With SCAN, we obtain for Sr2LaFe3O9 (space group P-3m1) a magnetic moment of 0.80 μB per atom.

Calculations on a neutral In vacancy defect in Ag9ZnIn2 (space group P4/mmm) (24-atom cell, μ_i = μ_i(pure element)) with r2SCAN+D3(BJ)+SOC (remark: doubtful: it includes the strain energy of another functional's geometry) yield a formation energy of 1.16 eV.

Calculations on a neutral H interstitial in Zr4C3O (space group Cmmm) (32-atom cell) with DFT (LDA) yield a density of states within about 0.4 eV of the Fermi level of 0.259 states/eV per atom.

Calculations on Sc2SbS (space group Pnma) with DFT (r2SCAN) yield a volume of 22.2 Å³ per atom.